Simulation summary

According to HSE06 on r2SCAN geometries, Pmc21 MgZnO₂ doped with 1.3×10^21 cm^-3 Hf on Zn sites (6.25% substitution) (ordered alloy, periodically repeated neutral dopants, lattice constants fixed at the undoped r2SCAN values, no SOC) (remark: not checked against measurements) has an average energy above the valence band maximum of the Hf d level in the conduction band of 7.44 eV, a conduction-band Hf d-level bottom (VBM set to zero) of 7.00 eV, an E_top − E_VBM for the Hf d level in the conduction band of 8.06 eV, a Hf d-level filling in the conduction band of 0.0 % and a weight on the Hf site of the Hf d level in the CB of 46 %.